{"compound": "tantalum monoboride", "space_group": "Fm-3m, no. 225", "system": "at the lattice parameters of TaC", "method": "GGA-PBE", "remark": "without LO-TO splitting", "highest Γ-point phonon frequency [1/cm]": 655}
{"compound": "BaHg2P2", "space_group": "I4/mmm", "method": "RPBE", "average DOS within approximately ±0.2 eV of the Fermi level [states/eV per atom]": 0.353}
{"compound": "alpha-quartz silicon(IV) oxide", "system": "-1% isotropic strain within the (0001) plane", "method": "GGA-PBEsol", "lattice strain perpendicular to the (0001) planes [%]": 0.203}
{"compound": "ordered Ge0.5Sn0.5O2", "space_group": "P-421m, no. 113", "method": "GGA-PBEsol", "CBM effective mass [m_e]": 0.19}